We ran r2SCAN+rVV10//rev-vdW-DF2 on H-H bond scission in adsorbed H2 to give 2 H* on Ir(111) precovered by 7.8 F nm⁻² (1.03 nm² cell) (remark: the same calculation in rev-vdW-DF2 missed its lab check on clean surfaces' barriers; an adsorbed state may be short-lived) and found that its activation barrier from the adsorbed reactant is 0.06 eV.
When a C atom (bonded to H, N and C; one of 2 alike) of intact adsorbed pyridine on amorphous HfO2 with 6.7 OH per nm² (coverage 0.84 per nm²) is calculated with r2SCAN ΔSCF on r2SCAN+rVV10 geometries (remark: not checked against measurements; one small patch, and a learned potential made the glass), the core-level C 1s binding-energy shift (relative to C bonded to H, N and C in gaseous pyridine) is -0.84 eV, the initial-state part of the C 1s shift (relative to C bonded to H, N and C in gaseous pyridine) is 0.49 eV and the final-state (screening) part of the C 1s shift (relative to C bonded to H, N and C in gaseous pyridine) is -1.33 eV.